First-principles data

Crystal; Space group; Case; Theory; Remark; Result
amorphous InGaZnO4; -; "O atom (bonded to 1 In, 1 Ga and 2 Zn; 3.13 Å from the defect) at an O vacancy holding one H (charge -1; as H on metal; the missing O was bonded to 3 In; nearest metals In at 1.7 Å, In at 1.8 Å, In at 2.2 Å, Zn at 3.1 Å and In at 3.2 Å)"; LAK on r2SCAN geometries; "such values missed their lab check; a learned potential made the glass; it may ionize in a larger cell; metals trap two of the electrons, and in HSE06 such forms are almost never as stable as charge +1"; electric quadrupole coupling constant C_Q of the O-17 nucleus -2.24 MHz
pristine Pd(111); -; "C atom (in C2H5; bonded to 2 H and C, and to Pd of the surface; one of 2 alike) of reacted GaEt3 (split into C2H5Ga (on Pd) and 2 × C2H5 (on Pd)), coverage 0.95 per nm²"; RPBE ΔSCF on r2SCAN+rVV10 geometries; "its lab check passed, but had no case like this; other products may be lower"; C 1s binding energy (referenced to the Fermi level, calibrated to one measured line) 283.23 eV
H-covered AlN(000-1); -; neutral Y atom on Al's site, H on three top atoms in four, 1.00 nm² cell; rev-vdW-DF2//r2SCAN+rVV10; "r2SCAN+rVV10 missed its lab check; includes a rearrangement of the surface"; segregation energy from the sixth atomic layer to the fourth atomic layer (negative if favourable) -0.33 eV
the reaction NH3* → NH2* + H* on Mo(321) precovered with 3.6 N(CH3)2 per nm²; -; 1.11 nm² cell; optB88-vdW//rev-vdW-DF2; the same calculation in rev-vdW-DF2 missed its lab check on clean surfaces' barriers; "activation energy (Ea) relative to the adsorbed reactant state 0.68 eV; reverse activation barrier from the separately adsorbed products 1.99 eV; difference in gas-referenced transition-state energy between the covered and clean surfaces (covered − clean) 0.47 eV"
clean (10-10) surface of AlN; -; reaction WF6 → WF5* + F* (dissociative adsorption), 0.93 nm² cell; RPBE//r2SCAN+rVV10; "not checked against measurements; other bonds change too"; ΔE_rxn from the separated reactants to the product -5.11 eV
α-cristobalite SiO2(101) surface with 4.9 single silanol groups per nm²; -; "band of the bend of OH bonded to Si (mixed with the Si-O stretch of OH bonded to Si; motion of the slab's own bonds; the higher in wavenumber of 2 such; one mode per cell) at the reacting site before the step O-MoCl4* + H2O → O-MoCl3(OH)* + HCl (earlier: MoCl5 binds at O-H and loses Cl as HCl), 1.6 nm² cell"; DFT-PBEsol; such values missed their lab check in r2SCAN+rVV10; ω_harm 983 1/cm
α-Al2O3; R-3c; Ca on Al's site next to F on O's site, charge 0, atom: O with 3 Al at 1.78 to 1.92 Å and 1 Ca at 2.06 Å, 2.1 Å from the defect; PBEsol ΔSCF on r2SCAN geometries; such values missed their lab check; O 1s core-level shift relative to the perfect crystal -0.67 eV
O vacancy with added N near the HfO2/GaN(0001) interface; -; 0.8 Å into the amorphous HfO2 from interface 1, the Ga face, (0001), of GaN against HfO2; HISS; "one site in one model; includes a wider rearrangement of the stack; the same calculation in HSE06 missed its lab check"; "ε(+3/+2) − E_VBM, GaN 0.95 eV; ε(+2/+1) − E_VBM, GaN 1.28 eV; ε(+1/-1) − E_VBM, GaN 1.47 eV"
m-HfO2; -; defect pair of a F atom occupying an O lattice site and a Lu atom occupying a Hf lattice site, charge -1, spin 1/2, on the O site with 3 Hf at a mean 2.08 Å, about C1 symmetry, nucleus: Hf with 7 O at 2.07 to 2.25 Å, 3.2 Å from the atom with the most spin; DD-PBE0 on HSE06 geometries; "hardly checked against measurements for such a metal; the orbital term is left out, and may be large; the isotropic part lacks core polarization"; "A_iso(¹⁷⁷Hf) -17.7 MHz; axial part (A∥ − A_iso)/2 of the ¹⁷⁷Hf hyperfine tensor 6.07 MHz"
the reaction Ni(CO)4* → Ni(CO)3* + CO* on Al/Ni-terminated NiAl(110) precovered with 10.7 H per nm²; -; 0.94 nm² cell; rev-vdW-DF2; "this method missed its lab check on clean surfaces' barriers; the saddle has no imaginary mode on a rigid slab; the layer rearranges into a higher form than its reference, and a lower one may exist; any barrier to entering the layer is left out"; saddle-point energy with respect to the gaseous reactant -0.37 eV
initially clean W(110) surface with H at a coverage of 10.6 × 10¹⁴ cm⁻²; -; recoil ejection of H from the surface, kick along the outward normal to the H atom, which has 3 H-W bonds to the surface and is outermost, 0.85 nm² cell at 0 K; PBEsol on r2SCAN geometries; the same calculation in r2SCAN missed its lab check on differences between elements' cohesive energies; neutral H removal energy at frozen geometry 3.33 eV
the aqueous cleavage of the Si-Si bond of SiF3-SiH3 (a cluster model of silicon) by F⁻ with NH4⁺; -; 3 further explicit waters, etchant at 1 mol/L, its parts already together, associative path; DLPNO-CCSD(T)/CBS//B3LYP-D4 plus ωB97M-V/SMD solvation; "this method missed its lab check; in ωB97M-V/SMD it lies below a neighboring minimum, so is no barrier from that side"; ΔG‡ of TS4 measured from the separated reactants at 25 °C (step with 2 H transfers) 46.0 kJ mol⁻¹
interstitial C near the interface of SiO2 on 4H-SiC(1-100); -; 1.2 Å into the amorphous SiO2 from interface 2, bonded to 1 C + 3 Si at charge +2, bonded to 4 Si at charge -2; hybrid DFT (HSE06); "one site in one model; shallow levels aren't counted; includes a wider rearrangement of the stack; its rebonding leaves an atom further out short of a bond; the defect moves or rebonds away from this site; its depth differs with its charge"; "trap charge state in equilibrium with EF at Ev of 4H-SiC 2 e; equilibrium charge state at EF = EC in 4H-SiC -1 e"
amorphous In-Zn oxide (In:Zn = 2:1); -; "O atom (bonded to 2 In and 1 Zn; 1.79 Å from the defect) at interstitial H (charge -1; as a hydroxyl; nearest metals Zn at 2.1 Å, Zn at 2.4 Å, In at 2.7 Å, In at 2.8 Å and In at 2.9 Å)"; HSE06 on r2SCAN geometries; "such values missed their lab check; a learned potential made the glass; it may ionize in a larger cell; metals trap two of the electrons, and in HSE06 such forms are almost never as stable as charge +1"; electric quadrupole coupling constant C_Q of the O-17 nucleus -3.00 MHz
[Ce(C6H6O7)(H2O)5]²⁺ in aqueous solution; -; "square antiprismatic, singlet, ligand bound by 1 alcohol O and 2 carboxyl O, protonated at carboxyl O ×2; ligand, in any protonation state: citrate"; B3LYP-D4/C-PCM with no outer waters; -; "d(Ce–O, ligand alcohol) 2.084 Å; length of the shortest bond between Ce and a carboxyl O of the ligand 2.294 Å; largest distance from Ce to a coordinated carboxyl O atom 2.552 Å; length of the shortest Ce–OH₂ bond 2.471 Å; longest Ce–OH2 bond length 2.519 Å"
Ni at the (10-13)[1-210] symmetric tilt grain boundary in hcp Ru; -; substituting for Ru 1.3 Å from the boundary plane, one solute atom per 0.67 nm²; DFT (r2SCAN); this method missed its lab check; E_seg vs. substitutional solute in bulk Ru (E_seg < 0: segregation favored) -0.45 eV
gas-phase reaction of CpNi(η³-C3H5) with GeH4 to give CpNiH and GeH3CH2CHCH2; -; -; collision-limit rate theory on CCSD(T)//ωB97X-D3(BJ); "not checked against measurements; no saddle was found, and the real rate may be far lower; a large T1 diagnostic; needs a change of spin, so may be far slower; a second search found a slower path, over a saddle"; "upper limit on log10 of the high-pressure limiting rate coefficient in cm³ molecule⁻¹ s⁻¹ for the singlet channel at 100 °C -29.9; upper limit on log10 of the high-pressure limiting rate coefficient in cm³ molecule⁻¹ s⁻¹ for the singlet channel at 200 °C -24.8; upper limit on log10 of the high-pressure limiting rate coefficient in cm³ molecule⁻¹ s⁻¹ for the singlet channel at 300 °C -21.4; upper limit on log10 of the high-pressure limiting rate coefficient in cm³ molecule⁻¹ s⁻¹ for the singlet channel at 400 °C -19.0"
SiC; P63mc; Sn on Si's site at the Si core of the basal 90° Shockley partial, 4H polytype, Burgers vector 1/3⟨1-100⟩, line along ⟨11-20⟩, glide plane (0001), core structure: glide set, with the single-period reconstruction, one defect per 12.3 Å of line; HSE06 on r2SCAN geometries; not checked against measurements; "stable q (core site, EF − EV = Eg/2) 0.00 e; most stable charge state in the bulk with the Fermi level at mid-gap 0.00 e"
monoclinic ZrO2; -; defect pair of a C atom occupying an O lattice site and a F atom occupying an O lattice site, charge 0, spin 1/2, on the O site with 4 Zr at a mean 2.21 Å and the O site with 3 Zr at a mean 2.09 Å, about C1 symmetry, nucleus: Zr with 6 O at 2.08 to 2.26 Å and 1 C at 2.27 Å, 2.27 Å from the atom with the most spin; DD-PBE0 on HSE06 geometries; "this charge is never the stable one; the isotropic part is numerically unsure by about 3 MHz; the isotropic part lacks core polarization"; a_iso(⁹¹Zr) -39.8 MHz
hexagonal Ti5Si3; P63/mcm, hexagonal; one N atom captured by the Si monovacancy, N next to 4 Ti; DFT (r2SCAN); -; "minimum N-Ti distance 2.03 Å; off-center displacement of N from the vacancy at the nearest ideal Si site 0.61 Å"
pristine Cu(111); -; "N atom (in C4H12N2Ti; bonded to 2 C and Ti; one of 2 alike) of the adsorbed product of the step Ti(NMe2)3* → Ti(NMe2)2* + NMe2* (earlier: Ti(NMe2)4 dissociates at its bond to NMe2), coverage 1.14 per nm²"; PBEsol ΔSCF on r2SCAN+rVV10 geometries; "not checked against measurements; the product may have lower forms; the hole is probably overscreened in this small cell"; N 1s binding energy shift with respect to N bound to 2 C and one Ti in gas-phase TDMAT (work function of the adsorbate-free surface added) 0.15 eV
TaCl adsorbed on Si-terminated TaSi2(10-12) with 15.7 × 10¹⁴ atoms/cm² of predeposited Si; -; 1.53 nm² cell; rev-vdW-DF2; "an adsorbed state may be short-lived; the layer has a lower arrangement that the search missed; the layer is metastable"; "nearest surface Si distance from adsorbate Ta 2.52 Å; nearest-neighbour distance from adsorbate Ta to surface Ta 3.29 Å; adsorbate Ta–Cl bond length 2.35 Å"
InF3 (01-12); -; ligand transfer F* + Si(CH3)3(NMe2) → NMe2* + SiF(CH3)3, which hands NMe2 to a top In atom (originally bonded to 6 F), 1.17 nm² cell; r2SCAN+rVV10; "not checked against measurements; includes a rearrangement after desorption"; product desorption energy -0.11 eV
RuTi; Pm-3m; In migration by the vacancy mechanism, on Ru's site, paired with a vacancy of Ru; DFT (r2SCAN); "not checked against measurements; a structure wasn't relaxed in its final electronic state; an upper bound; activation energies built on it missed their lab check"; "migration energy for three-dimensional diffusion 4.26 eV; maximum saddle-point energy of the dopant-moving jumps, with the lowest dopant–vacancy pair as zero 1.59 eV"
CHOH(ads) on PF3-precovered Ir(111) with a PF3 areal density of 2.9 × 10^14 cm⁻²; -; 1.03 nm² cell; RPBE//rev-vdW-DF2; the same calculation in rev-vdW-DF2 missed its lab check on clean surfaces; "E_form (ref. CH4(g), H2O(g), H2(g)) 1.61 eV; weakening of adsorption relative to the clean surface (positive if weaker) 0.05 eV"
pristine Pt(111); -; "C atom (in C3H9Si; bonded to 3 H and Si; one of 3 alike) of reacted SiHMe3 (split into C3H9Si (on Pt) and H (on Pt)), coverage 0.94 per nm²"; RPBE ΔSCF on r2SCAN+rVV10 geometries; "its lab check passed, but had no case like this; other products may be lower"; C 1s binding energy (referenced to the Fermi level, calibrated to one measured line) 283.08 eV
amorphous ternary oxide containing indium and zinc in a mole ratio of 5 to 1; -; "In atom (neighbours O at 2.16, 2.16, 2.17, 2.20 and 2.22 Å; H at 1.85 Å; nearest metal Zn at 3.08 Å; 1.85 Å from the defect) at interstitial H (charge -1; as H on metal; nearest metals In at 1.9 Å, In at 1.9 Å, In at 3.1 Å, In at 3.3 Å and Zn at 3.4 Å)"; LAK on r2SCAN geometries; "such values missed their lab check, which had only other elements; a learned potential made the glass; usually not the lowest form at this charge; the sign means little, as η is near 1"; "¹¹⁵In quadrupole coupling C_Q (eQV_zz/h) -117 MHz; asymmetry ηQ of the quadrupole coupling tensor 0.94"
(Mg, Ti)-codoped w-GaN with Mg on 8.33% and Ti on 8.33% of cation sites; -; (0001) film at +2% biaxial strain, one quasi-random Ga40Mg4Ti4N48 cell, lowest unconstrained path found for polarization reversal in 48 formula units; DFT (LDA); not checked against measurements; ferroelectric switching barrier 92.1 meV per formula unit
bare In0.5Ga0.5As (110) substrate; -; intact adsorbed O3, coverage 0.69 per nm²; r2SCAN on r2SCAN+rVV10 geometries; "the alloy is an ordered stand-in; at best metastable, as a reacted form is lower"; adsorbate-induced vacuum level shift relative to the adsorbate-free surface 0.33 eV
Cl-covered buckled-dimer Si0.5Ge0.5(100)-p(2×2) (1.6 Cl per nm², starting from the bare surface); -; removal of one surface atom as SiCl(g), 1.23 nm² cell; rev-vdW-DF2//r2SCAN+rVV10; "not checked against measurements; an upper bound; one random arrangement of the alloy"; energy required for removal at the least strongly held site found, any ligands being taken from the surface 4.49 eV
decomposition of surface-bound SiH3N(CH3)2 to surface-bound SiH2N(CH3)2 and H on Si-terminated CoSi2(111) bearing a Cp precoverage of 4.0 per nm²; -; 1.49 nm² cell; harmonic transition-state theory on optB88-vdW//rev-vdW-DF2; "the same calculation in rev-vdW-DF2 missed its lab check on clean surfaces' barriers; an adsorbed state may be short-lived; the layer has a lower arrangement that the search missed; the saddle has no imaginary mode on a rigid slab; the layer rearranges into a higher form than its reference, and a lower one may exist; may be too fast, as any rise to the separated fragments isn't counted"; "log₁₀ of the forward rate constant kf (s⁻¹) at 200 °C -2.6; log₁₀ of the forward rate constant kf (s⁻¹) at 300 °C -0.4; log₁₀ of the forward rate constant kf (s⁻¹) at 400 °C 1.2"
GeH4/Si(111):CH3, with each top-layer Si bonded to a single CH3; -; coverage 0.87 per nm², intact; r2SCAN+rVV10; -; "deformation energy of the surface 0.00 eV; E_def(adsorbate) 0.00 eV; adsorbate-surface interaction energy relative to the deformed fragments -0.15 eV; E_ads,nl (nonlocal dispersion part of the adsorption energy) -0.10 eV; adsorption-induced change in zero-point energy 0.02 eV; highest-frequency harmonic mode of the adsorbate 2170 1/cm"